First-principles data

## monoclinic Sr2Ag2ZrS5(010) surface [C2/m], 5.8 Å thin film
HISS results
remark: doubtful: it includes the strain energy of another functional's geometry
surface formation energy: 0.84 J m-2

## orthorhombic Hf3Ti2C2N3(010) surface [Imm2], 6.7 Å thin film
LDA results
remark: doubtful: it includes the strain energy of another functional's geometry
surface formation energy: 1.99 J m-2

## CsCl-type LaAg [Pm-3m], (110) surface, 13.3 Å film
HSE06 results
remark: doubtful: it includes the strain energy of another functional's geometry
surface formation energy: 0.79 J m-2

## monoclinic SrZrO3(001) surface [C2/c], 11.1 Å thin film
rSCAN results
remark: doubtful: it includes the strain energy of another functional's geometry
surface formation energy: 1.05 J m-2

## InSnSe3 [P-1], (001) surface, 7.2 Å film
PET-OMat-S (machine-learned potential) results
surface formation energy: 0.12 J m-2

## scheelite-type BaMoO4(001) surface, 12.6 Å thin film
r²SCAN+rVV10 results
surface formation energy: 0.56 J m-2

## fluorite-type PtSn2(110) surface [Fm-3m], 11.4 Å thin film
HSE12s+SOC results
remark: doubtful: it includes the strain energy of another functional's geometry
surface formation energy: 0.69 J m-2

## tetragonal U2Ni2Sn(100) surface [P4/mbm], 6.7 Å thin film
PBEsol+SOC results
surface formation energy: 1.85 J m-2

## Ga3NP2 [Imm2], (010) surface, 5.5 Å film
PBEsol+D3(BJ) results
remark: doubtful: it includes the strain energy of another functional's geometry
surface formation energy: 1.36 J m-2

## tetragonal TiRh5Ga4(110) surface [P4/mmm], 8.3 Å thin film
PET-OMAD-S (machine-learned potential) results
surface formation energy: 1.48 J m-2

## RbHS [P21/m], (010) surface, 15.1 Å film
HSE12s results
remark: doubtful: it includes the strain energy of another functional's geometry
surface formation energy: 0.19 J m-2

## rhombohedral BaPtGa2(11-20) surface [R-3m], 6.4 Å thin film
HISS+SOC results
remark: doubtful: it includes the strain energy of another functional's geometry
surface formation energy: 0.91 J m-2

## tetragonal Hf5RhSb2(101) surface [I4/mcm], 12.2 Å thin film
r2SCAN results
surface formation energy: 1.58 J m-2

## monoclinic SrSbS2I(110) surface [P21/m], 12.6 Å thin film
HISS results
remark: doubtful: it includes the strain energy of another functional's geometry
surface formation energy: 0.11 J m-2

## tetragonal KNa2VO4(100) surface [I-42m], 8.6 Å thin film
PBEsol results
surface formation energy: 0.53 J m-2

## monoclinic AuSn3Sb(001) surface [P21/c], 17.8 Å thin film
r2SCAN results
surface formation energy: 0.32 J m-2

## monoclinic Ta3Nb2VC6(010) surface [C2/m], 14.0 Å thin film
r2SCAN results
surface formation energy: 3.37 J m-2

## ScRu2Ga2 [P4/mbm], (100) surface, 3.5 Å film
r2SCAN results
surface formation energy: 1.84 J m-2

## Mg4In2N [I41/amd], (110) surface, 6.2 Å film
r²SCAN+rVV10 results
surface formation energy: 1.16 J m-2

## tetragonal BaIrSnGe(100) surface [P4/nmm], 4.2 Å thin film
LDA results
remark: doubtful: it includes the strain energy of another functional's geometry
surface formation energy: 0.96 J m-2

## cubic UAs(110) surface [Pm-3m], 12.2 Å thin film
r2SCAN results
remark: doubtful: it includes the strain energy of another functional's geometry
surface formation energy: 0.89 J m-2

## cubic RuSe2(001) surface [Pa-3], 12.0 Å thin film
r2SCAN results
surface formation energy: 1.05 J m-2

## monoclinic Y3Zn2Si4(110) surface [C2/m], 11.3 Å thin film
HSE06 results
remark: doubtful: it includes the strain energy of another functional's geometry
surface formation energy: 1.27 J m-2

## monoclinic BaAuO2(110) surface [C2/m], 8.8 Å thin film
r2SCAN results
surface formation energy: 1.25 J m-2

## orthorhombic SnO2(001) surface [Pnma], 11.3 Å thin film
rigid-ion Morse (force field) results
surface formation energy: 1.29 J m-2

## Co4Ni3 [Immm], (100) surface, 3.6 Å film
r²SCAN+rVV10 results
remark: doubtful: it includes the strain energy of another functional's geometry
surface formation energy: 2.86 J m-2

## tetragonal V3Mo2Pd(101) surface [P4/mmm], 8.7 Å thin film
r2SCAN results
surface formation energy: 2.49 J m-2

## tetragonal Cs2TiClBr5(100) surface [I4mm], 7.5 Å thin film
PBEsol results
surface formation energy: 0.09 J m-2

## trigonal Ta5Mo(10-10) surface [P-3m1], 15.9 Å thin film
HSE06 results
remark: doubtful: it includes the strain energy of another functional's geometry
surface formation energy: 3.17 J m-2

## ScInS2 [P63/mmc], (11-20) surface, 9.2 Å film
r2SCAN results
surface formation energy: 0.63 J m-2

## IrSiTe [P21/c], (100) surface, 5.8 Å film
PET-OMat-S+D3(BJ) (machine-learned potential) results
surface formation energy: 1.25 J m-2

## CrAg8 [I4/mmm], (001) surface, 8.1 Å film
HSE06 results
remark: doubtful: it includes the strain energy of another functional's geometry
surface formation energy: 0.88 J m-2